Computed values

Zn3S2Se (#160), +1.5% biaxial strain in the (0001) plane; r²SCAN; computed E_gap 2.16 eV
LaRu2Si2N (#139), +3% uniaxial strain along [110], other dimensions held; HSE; computed E_gap 0.00 eV
MgZnGeS4 (I-4); r²SCAN; computed E_gap 2.90 eV
ordered Zn2PI0.5Br0.5 (#82); M06-SX; computed E_gap 2.87 eV
TiPdZnIn (#216); HISS+SOC; computed E_gap 0.00 eV
RbLi2Sb (#160); HSE; computed E_gap 0.88 eV
NiGaAs (#216); HSE; computed E_gap 0.00 eV
CuAl2-type In2Cu, +4.5% shear strain between [001] and [100]; GGA-PBEsol; computed E_gap 0.00 eV